Computed values

## LaRuAs2 (R-3m)
DFT-r2SCAN results
lowest optical phonon at the zone centre (negative if imaginary): 111.3 cm⁻¹